formula	system	theory	outward displacement from the bulk site (normal to the vicinal surface) [Å]	mean change in its bond lengths from the bulk [%]	centre of its occupied d states (relative to the Fermi level) [eV]
nickel disilicide	[11-2]-oriented open step edge on the (111) face, CaF2-type, no reconstruction, terrace ending in a complete Si-Ni-Si sandwich, step one layer high, (597) vicinal, terrace width 13.3 Å, next-lowest-energy PBEsol edge termination at intermediate chemical potentials, lowest coordination 5 (Si), +1 Si per period beyond bulk-plus-terrace stoichiometry, Ni site with CN 6 (cutoff 2.80 Å)	GGA-PBEsol	-0.17	-1.5	-2.91